{"compound": "monoclinic HfO₂", "system": "C in an interstitial position (Cᵢ), μ_tot(q = +4) = 0 μB, μ_tot(q = +3) = 1 μB, q = +4 in a metastable atomic configuration", "method": "HISS", "remark": "one charge is never the lowest (negative U)", "generalized coordinate change ΔQ, charge states +4/+3 [amu^½ Å]": 3.17, "ΔR_max between charge states +4 and +3 [Å]": 0.39}
{"compound": "beta-N₄Si₃", "system": "Re dopant on a Si site (Re_{Si}), N↑ − N↓ equivalent to 2 μB at q = -5 and 1 μB at q = -6", "method": "DFT-HSE06", "remark": "an unsure charge correction", "generalized coordinate change ΔQ, charge states -5/-6 [amu^½ Å]": 1.54, "ΔR_max between charge states -5 and -6 [Å]": 0.09}
{"compound": "4H-CSi", "system": "P–H complex (P_{Si}–Hᵢ), k-type Si site, M = 0 μB (q = +2), M = 1 μB (q = +1), metastable structure at q = +1", "method": "DFT-r2SCAN", "remark": "one charge is never the lowest (negative U); it has rearranged away from the named sites; the pair isn't bound at some charges", "generalized coordinate change ΔQ, charge states +2/+1 [amu^½ Å]": 3.06, "ΔR_max between charge states +2 and +1 [Å]": 0.91}
{"compound": "α-quartz O₂Si", "space_group": "P3₂21", "system": "Si self-interstitial (Siᵢ), μ_tot(q = +2) = 0 μB, μ_tot(q = +1) = 1 μB, q = +1 in a metastable atomic configuration", "method": "DFT-HSE06", "generalized coordinate change ΔQ, charge states +2/+1 [amu^½ Å]": 8.20, "ΔR_max between charge states +2 and +1 [Å]": 0.82}